DFT results

Crystal  System  Theory  Remark  Result
gas-phase dissociation Ta(vinyl)F4 → TaF4 + C2H3  -  ωB97M-V//ωB97X-D3(BJ)  not checked against measurements  ΔE_diss(0 K) 3.38 eV
interstitial C at the coincidence interface of B20 CoSi(001) with Ti(0001)  one solute atom per 1.15 nm², matched at 6:15 surface cells, rotated by 0°, Ti strained by 3.4% and -0.5%  GGA-PBEsol  the same calculation in r2SCAN missed its lab check; an idealized interface, with no sites tried inside the Ti; the partner has distorted; the interface was relaxed in a higher electronic state; a lower, rearranged form isn't counted; the conductor would break within itself first  free-surface minus interface segregation energy per solute atom (Rice-Wang, negative = embrittling), with the solute on the CoSi fracture surface 2.75 eV
benzotriazole adsorbed on Ru(0001), with a full layer of H in fcc hollows  coverage 0.99 per nm², intact  rev-vdW-DF2  not checked against measurements  Ead (negative values indicate attraction to the surface) -0.65 eV
gas-phase reaction SiCl2I2 → SiCl2I + I  -  a collision-limit estimate on ωB97M-V//PBE0-D3(BJ) with Lindemann falloff  not checked against measurements  upper-limit log10 k (k in s⁻¹) at 300 °C with 100 Pa of N2 as bath gas -10.3